{"compound": "zirconium monogermanide", "space_group": "No. 63", "system": "-3% biaxial strain in the (001) plane", "method": "r2SCAN", "maximum first-shell bond length around zirconium [Å]": 2.916, "strain component in the direction normal to (001) [%]": 2.904}
{"compound": "Ga2Al2AsP2Sb", "space_group": "Cmm2", "method": "HISS", "m_e* [m_e]": 0.22}